DFT results

| formula | system | functional | remark | result |
|---|---|---|---|---|
| amorphous indium-gallium oxide (2:1 In:Ga) | In atom (bonded to 6 O; 3.72 Å from the defect) at an O vacancy holding two H (charge 0; as two H on metals; the missing O was bonded to 3 In and 1 Ga; nearest metals Ga at 1.9 Å, In at 2.2 Å, In at 2.3 Å, In at 2.5 Å and In at 3.4 Å) | r²SCAN | such values missed their lab check, which had only other elements; a learned potential made the glass | quadrupole coupling C_Q of ¹¹⁵In 95 MHz; field-gradient asymmetry η 0.34 |
| low-density a-InGaZnO4 model with ρ = 5.53 g·cm⁻³ | In atom (with a share of the trapped electrons; neighbours O at 2.14, 2.21, 2.22 and 2.56 Å; nearest metal Ga at 2.65 Å; 1.84 Å from the defect) at an O vacancy (charge 0; the missing O was bonded to 2 In and 1 Ga; nearest metals Ga at 1.8 Å, In at 1.8 Å, In at 2.7 Å, Ga at 2.9 Å and Zn at 3.3 Å) | LAK on r2SCAN geometries | such values missed their lab check, which had only other elements; a learned potential made the glass | quadrupole coupling C_Q of ¹¹⁵In -400 MHz; field-gradient asymmetry η 0.34 |
| amorphous In2O3 | In atom (bonded to 5 O at 2.08 to 2.44 Å), defect-free, quenched sample 3 | r²SCAN | such values missed their lab check, which had only other elements; a learned potential made the glass | quadrupole coupling C_Q of ¹¹⁵In -159 MHz; field-gradient asymmetry η 0.25 |
| amorphous InGaZnO_x (In/Ga/Zn molar ratio 3/1/1) | In atom (bonded to 5 O; 2.86 Å from the defect) at an O vacancy (charge +2; the missing O was bonded to 2 In and 2 Zn; nearest metals Zn at 2.2 Å, Zn at 2.7 Å, In at 2.9 Å, Ga at 3.1 Å and Ga at 3.1 Å) | r²SCAN | such values missed their lab check, which had only other elements; a learned potential made the glass | quadrupole coupling C_Q of ¹¹⁵In 179 MHz; field-gradient asymmetry η 0.43 |
| amorphous InGaZnO_x (In/Ga/Zn molar ratio 2/1/2) | In atom (bonded to 5 O; 3.13 Å from the defect) at interstitial H (charge -1; as a hydroxyl; nearest metals Zn at 2.3 Å, Ga at 2.5 Å, Ga at 2.5 Å, Zn at 2.6 Å and Zn at 2.8 Å) | r²SCAN | such values missed their lab check, which had only other elements; a learned potential made the glass; metals trap two of the electrons, and in HSE06 such forms are almost never as stable as charge +1 | quadrupole coupling C_Q of ¹¹⁵In 203 MHz; field-gradient asymmetry η 0.19 |
| amorphous InGaZnO_x (In/Ga/Zn molar ratio 4/2/3) | In atom (bonded to 6 O at 2.05 to 2.33 Å), defect-free, melt-quenched sample 2 | LAK on r2SCAN geometries | such values missed their lab check, which had only other elements; a learned potential made the glass | quadrupole coupling C_Q of ¹¹⁵In -230 MHz |
| amorphous indium-gallium oxide (3:1 In:Ga) | In atom (bonded to 6 O; 3.59 Å from the defect) at an O vacancy holding one H (charge -1; as H on metal; the missing O was bonded to 4 In; nearest metals Ga at 1.6 Å, In at 2.2 Å, In at 2.3 Å, In at 2.6 Å and In at 3.7 Å) | r²SCAN | such values missed their lab check, which had only other elements; a learned potential made the glass; it may ionize in a larger cell; metals trap two of the electrons, and in HSE06 such forms are almost never as stable as charge +1 | quadrupole coupling C_Q of ¹¹⁵In 271 MHz; field-gradient asymmetry η 0.48 |
| amorphous In-Zn oxide (In:Zn = 1:3) | In atom (bonded to 4 O; to 5 O without the defect; 2.09 Å from the defect) at an O vacancy holding one H (charge +1; as H on metal; the missing O was bonded to 3 In and 1 Zn; nearest metals Zn at 2.0 Å, In at 2.1 Å, In at 2.2 Å, In at 2.7 Å and Zn at 2.8 Å) | r²SCAN | such values missed their lab check, which had only other elements; a learned potential made the glass | quadrupole coupling C_Q of ¹¹⁵In -288 MHz; field-gradient asymmetry η 0.55 |